Simulation summary

- BiYF6 [Fm-3m]: DFT (PBEsol) formation energy from the elements -3.23 eV per atom
- VMoIr6 [Fm-3m]: revTPSS (remark: doubtful: it includes the strain energy of another functional's geometry) formation energy from the elements -0.38 eV per atom
- dizirconium silicide [#140]: r2SCAN+SOC formation energy from the elements -0.84 eV per atom; vs experiment: formation enthalpy = -0.724 eV/atom (298 K)
- MnCr7 [#139]: r2SCAN meta-GGA (remark: doubtful) formation energy from the elements 0.02 eV per atom
- MgNiCuSn [#216]: DFT (PBEsol) formation energy from the elements -0.19 eV per atom
- CoPd2In2 [P3m1]: WC (remark: doubtful: it includes the strain energy of another functional's geometry) formation energy from the elements -0.13 eV per atom
- LaAuZn2Ga [#107]: HSE06 hybrid DFT (remark: doubtful: it includes the strain energy of another functional's geometry) formation energy from the elements -0.58 eV per atom
- CsKO2Cl [#8]: LAK (remark: doubtful: it includes the strain energy of another functional's geometry) formation energy from the elements -1.41 eV per atom
- tetragonal SrSnO3 [I4/mcm]: MACE-MPA-0 (machine-learned potential) formation energy from the elements -2.38 eV per atom
- Ca2InPN4 [Pmn21]: HSE06 hybrid DFT (remark: doubtful: it includes the strain energy of another functional's geometry) formation energy from the elements -0.72 eV per atom
- Cd2Sn2S3Se [#160]: MS-PBEl formation energy from the elements -0.37 eV per atom
- ZrNbSn2Sb2 [#99]: DFT (PBEsol) formation energy from the elements -0.38 eV per atom
- MgMnP [P4/nmm]: MACE-MPA-0 (machine-learned potential) formation energy from the elements -0.55 eV per atom
- PdSiTe [#216]: AM05 formation energy from the elements -0.09 eV per atom
- CaMgC4 [#65]: PET-MAD-S 1.6 (machine-learned potential) formation energy from the elements 0.05 eV per atom
- Sc2Ga2AlAs5 [#119]: PET-OMAD-S (machine-learned potential) formation energy from the elements -0.49 eV per atom
- CdGePAs [#24]: DFT-LDA formation energy from the elements -0.06 eV per atom
- Ga2Al2PSb2As [#5]: PET-OMat-S (machine-learned potential) formation energy from the elements -0.28 eV per atom
- Al5P4As [#44]: PET-MAD-S 1.6 (machine-learned potential) formation energy from the elements -0.71 eV per atom
- Li2SrPbSb2 [#164]: r2SCAN meta-GGA formation energy from the elements -0.77 eV per atom
- InGa2NAs2 [#44]: r2SCAN meta-GGA formation energy from the elements -0.20 eV per atom
- YRhBC [#129]: r2SCAN meta-GGA formation energy from the elements -0.67 eV per atom
- TiMoSi2 [#12]: r2SCAN meta-GGA formation energy from the elements -0.30 eV per atom
- Cs2SnCl4Br2 [#139]: TM formation energy from the elements -1.66 eV per atom
- BaSrSn4As4 [#10]: r2SCAN+rVV10+SOC formation energy from the elements -0.65 eV per atom
- cadmium indate [#111]: r2SCAN+D3(BJ) (remark: doubtful: it includes the strain energy of another functional's geometry) formation energy from the elements -1.38 eV per atom
- Ti3WN2 [#44]: DFT (PBEsol) formation energy from the elements -1.17 eV per atom
- ZrSi3Ge4 [R3m]: HSE06 hybrid DFT formation energy from the elements 0.15 eV per atom
- HfFeGa5 [#123]: vdW-DF-cx formation energy from the elements -0.36 eV per atom
- KLaTi2O6 [#44]: HSE06 hybrid DFT formation energy from the elements -3.15 eV per atom
- TiBiS2 [#187]: HSE06 hybrid DFT formation energy from the elements -1.05 eV per atom
- In2Ga2TeSe5 [#8]: PET-OMat-S+D3(BJ) (machine-learned potential) formation energy from the elements -0.49 eV per atom